Simulation summary

bare W(110) surface, Hf atom (in C6H18HfN3; bonded to 3 N, and to 2 W of the surface) of the adsorbed product of the step Hf(NMe2)4 → Hf(NMe2)3* + NMe2*, coverage 0.88 per nm² by RPBE ΔSCF on r²SCAN+rVV10 geometries (remark: not checked against measurements; the product may have lower forms; less sure for a transition metal in a compound) → core-level Hf 4f7/2 binding-energy shift (relative to Hf bonded to 4 N in gaseous Hf(NMe2)4, after adding the adsorbate-free surface's work function) -0.54 eV
(-111)-oriented monoclinic HfO2 after surface hydroxylation (2.3 × 10¹⁴ terminal and 2.3 × 10¹⁴ bridging OH groups/cm²), surface Hf atom (bonded to 6 O, and to O of the adsorbate; 1.8 Å below the adsorbate-free surface's top heavy atom; one of 2 alike) beside the adsorbed product of the step OH* + MeSO3H → O3SMe* + H2O, coverage 0.76 per nm² by PBEsol ΔSCF on r²SCAN+rVV10 geometries (remark: its lab check passed, but had no case like this; the product may have lower forms; less sure for a transition metal in a compound) → ΔE_B(Hf 4f7/2) relative to the substrate line 0.14 eV
α-cristobalite SiO2(101) with 4.9 Q³ silanols/nm², Hf atom (in C12H15HfO; bonded to O and 10 C, and to O of the surface) of the adsorbed product of the step O-Hf(MeCp)2(OMe)* + H2O → O-Hf(MeCp)2(OH)* + MeOH (earlier: Hf(MeCp)2Me(OMe) binds at O-H and loses Me as CH4), coverage 0.61 per nm² by PBEsol ΔSCF on r²SCAN+rVV10 geometries (remark: not checked against measurements; the product may have lower forms; less sure for a transition metal in a compound) → core-level Hf 4f7/2 binding-energy shift (relative to Hf bonded to O and 11 C in gaseous Hf(MeCp)2Me(OMe)) 1.05 eV
hydroxylated α-Al2O3(0001) slab carrying 15.3 bridging OH groups per square nanometer of surface, Hf atom (in C13H17HfO; bonded to O and 6 C, and to 3 O of the surface) of the adsorbed product of the step O-H* + Hf(MeCp)2Me(OMe) → O-Hf(MeCp)2(OMe)* + CH4, coverage 0.73 per nm² by HSE06 ΔSCF on r²SCAN+rVV10 geometries (remark: not checked against measurements; the product may have lower forms; less sure for a transition metal in a compound) → core-level Hf 4f7/2 binding-energy shift (relative to Hf bonded to O and 11 C in gaseous Hf(MeCp)2Me(OMe)) -0.70 eV
ZrO2(-111) (monoclinic, clean surface), Hf atom (bonded to 4 N, and to 2 O of the surface) of intact adsorbed Hf(NEtMe)4, coverage 0.75 per nm² by r²SCAN ΔSCF on r²SCAN+rVV10 geometries (remark: not checked against measurements; less sure for a transition metal in a compound) → Hf 4f7/2 core-level shift (CLS) referenced to Hf coordinated by 4 N in the free Hf(NEtMe)4 molecule 0.35 eV, initial-state part of the Hf 4f7/2 shift (relative to Hf bonded to 4 N in gaseous Hf(NEtMe)4) 1.28 eV, final-state (screening) part of the Hf 4f7/2 shift (relative to Hf bonded to 4 N in gaseous Hf(NEtMe)4) -0.93 eV
gaseous tetraisopropoxohafnium (Hf(OiPr)4), Hf atom (bonded to 4 O), isolated molecule by HSE06 ΔSCF on r²SCAN+rVV10 geometries (remark: its lab check passed, but lacked some of these elements; less sure for a transition metal in a compound) → ΔBE(Hf 4f7/2) vs. gas-phase HfCl4 (reference Hf bonded to 4 Cl) -3.04 eV
amorphous InGaZnO4 surface with OH at an areal density of 6.9 nm⁻², Hf atom (in Cl3Hf; bonded to 3 Cl, and to 2 O of the surface) of the adsorbed product of the step O-H* + HfCl4 → O-HfCl3* + HCl, coverage 0.86 per nm² by PBEsol ΔSCF on r²SCAN+rVV10 geometries (remark: not checked against measurements; one small patch, and a learned potential made the glass; the surface is metastable, as it has a lower form; the product may have lower forms; less sure for a transition metal in a compound) → ΔBE(Hf 4f7/2) vs. gas-phase HfCl4 (reference Hf bonded to 4 Cl) -2.32 eV
bare Rh(111) surface, Hf atom (bonded to 3 N and 5 C) of intact adsorbed HfCp(NMe2)3, coverage 1.01 per nm² by RPBE ΔSCF on r²SCAN+rVV10 geometries (remark: not checked against measurements; less sure for a transition metal in a compound) → core-level Hf 4f7/2 binding-energy shift (relative to Hf bonded to 3 N and 5 C in gaseous HfCp(NMe2)3, after adding the adsorbate-free surface's work function) 0.49 eV
TiN(111), with a full layer of O in the places of the next N, and H on one O in three, Hf atom (bonded to 4 F, and to O of the surface) of intact adsorbed HfF4, coverage 1.08 per nm² by RPBE ΔSCF on r²SCAN+rVV10 geometries (remark: not checked against measurements; an idealized termination; less sure for a transition metal in a compound) → Hf 4f7/2 binding energy shift relative to Hf bonded to 4 F in gas-phase HfF4, with the work function of the adsorbate-free surface added -4.12 eV
bixbyite (Ia-3) In2O3 with a hydroxylated (111) face carrying bridging OH at an areal density of 3.4 nm⁻², Hf atom (in C9H24HfN3; bonded to 3 N, and to 2 O of the surface) of the adsorbed product of the step O-H* + Hf(NEtMe)4 → O-Hf(NEtMe)3* + HNEtMe, coverage 0.56 per nm² by PBEsol ΔSCF on r²SCAN+rVV10 geometries (remark: not checked against measurements; the product may have lower forms; less sure for a transition metal in a compound) → Hf 4f7/2 core-level shift (CLS) referenced to Hf coordinated by 4 N in the free Hf(NEtMe)4 molecule -0.67 eV
bare Si(100), with buckled dimers (p(2×2)), Hf atom (in C9H17HfN2; bonded to 2 N and 5 C, and to 2 Si of the surface) of the adsorbed product of the step HfCp(NMe2)3 → Hf(C5H5)(NMe2)2* + NMe2*, coverage 0.85 per nm² by HSE06 ΔSCF on r²SCAN+rVV10 geometries (remark: not checked against measurements; the product may have lower forms; less sure, as electrons probably drifted into a level that the hole pulls down; less sure for a transition metal in a compound) → Hf 4f7/2 BE shift vs. Hf bound to 3 N and 5 C in CpHf(NMe2)3 vapor 0.63 eV
amorphous Si3N4 with 4.3 NH2 and 4.3 NH per nm², Hf atom (in Cl3Hf; bonded to 3 Cl, and to 3 N of the surface) of the adsorbed product of the step N-H* + HfCl4 → N-HfCl3* + HCl, coverage 0.86 per nm² by HSE06 ΔSCF on r²SCAN+rVV10 geometries (remark: not checked against measurements; one small patch, and a learned potential made the glass; the surface is metastable, as it has a lower form; the product may have lower forms; less sure, as electrons probably drifted into a level that the hole pulls down; less sure for a transition metal in a compound) → ΔBE(Hf 4f7/2) vs. gas-phase HfCl4 (reference Hf bonded to 4 Cl) -3.44 eV